First-principles data

Task: estimate the r2SCAN+rVV10 with HSE06 band edges result for Pnma NiGe(001) on F-43m CdTe(100) (remark: this method failed a lab check: a barrier's change between two metals on one substrate).
Answer: ΦBn 0.643 eV and ΦBp 0.648 eV

Task: estimate the r2SCAN with hybrid band edges result for Al0.8B0.2N in contact with GaN (remark: a learned potential made the glass; this method failed a lab check: barrier for electrons).
Answer: conduction-band offset (Al0.8B0.2N minus GaN) 1.27 eV

Q: What does r2SCAN+rVV10 with HSE06 band edges give for P63/mmc La(0001) on I4/mmm Sr4As2O(101) (remark: this method failed a lab check: a barrier's change between two metals on one substrate)?
A: The ΦBn is 0.0164 eV and the ΦBp is 1.73 eV.

Q: What does r2SCAN+rVV10 with HSE06 band edges give for the hexagonal C(0001)/BaPdS2(110) interface (remark: this method failed a lab check: a barrier's change between two metals on one substrate)?
A: The ΦBn is 0.507 eV and the ΦBp is 0.696 eV.

Task: estimate the r2SCAN with hybrid band edges result for Hf0.7Y0.3O1.85 in contact with GaN (remark: a learned potential made the glass; this method failed a lab check: barrier for electrons).
Answer: conduction-band offset (Hf0.7Y0.3O1.85 minus GaN) 1.86 eV

Task: estimate the r2SCAN with HSE06 band edges result for Pd on AlAs(001) (remark: this method failed a lab check: a barrier's change between two contacts on one III–V crystal; this method failed a lab check: a barrier's change between two nitrides or other such compounds on Si or Ge).
Answer: ΦBn 0.972 eV and ΦBp 1.02 eV
When Pd on AlAs is measured, the Schottky barrier for electrons is 1 eV (300 K, n-type, highest reported value).

Q: What does r2SCAN+rVV10 with HSE06 band edges give for the ErMg(100)/GeS(100) interface, lattice match 2 (remark: this method failed a lab check: a barrier's change between two metals on one substrate; 4f levels left out)?
A: The ΦBn is 0.411 eV and the ΦBp is 1.28 eV.

Task: estimate the r2SCAN+rVV10 with HSE06 band edges result for the ScPt3(110)/c-BN(110) interface, lattice match 2 (remark: this method failed a lab check: a barrier's change between two metals on one substrate).
Answer: ΦBn 3.06 eV and ΦBp 2.73 eV

Q: What does r2SCAN+rVV10 with HSE06 band edges give for the Ag(110)/KNO3(11-20) interface, lattice match 2 (remark: this method failed a lab check: a barrier's change between two metals on one substrate)?
A: The ΦBn is 0.871 eV and the ΦBp is 4.18 eV.

Task: estimate the r2SCAN+rVV10 with HSE06 band edges result for R-3m As(0001) on Fm-3m K2SiF6(111) (remark: this method failed a lab check: a barrier's change between two metals on one substrate).
Answer: ΦBn 4.64 eV and ΦBp 5.57 eV

Q: What does r2SCAN+rVV10 with HSE06 band edges give for the Pd(001)–SrHfO3(001) interface?
A: The ΦBn is 2.63 eV.

Task: estimate the r2SCAN+rVV10 with HSE06 band edges result for monolayer PtSe2 on W(110) (remark: the sheet didn't stay whole; this method failed a lab check: a barrier's change between two contacts, against spectra).
Answer: ΦBn 1.18 eV and ΦBp 0.561 eV

Q: What does r2SCAN+rVV10 with HSE06 band edges give for the Co(0001)–AlF3(01−12) interface?
A: The ΦBn is 2.29 eV.

Task: estimate the r2SCAN+rVV10 with HSE06 band edges result for the Cu(001)–HfGeO4(001) interface.
Answer: ΦBn 1.72 eV

Task: estimate the r2SCAN+rVV10 with HSE06 band edges result for the Bi(01-15)/LaAsTe(101) interface (remark: this method failed a lab check: a barrier's change between two metals on one substrate).
Answer: ΦBn 0.200 eV and ΦBp 0.255 eV

Task: estimate the r2SCAN+rVV10 with HSE06 band edges result for the LaPt2(110)/GaSb(110) interface (remark: this method failed a lab check: a barrier's change between two metals on one substrate).
Answer: ΦBn 0.530 eV and ΦBp 0.0848 eV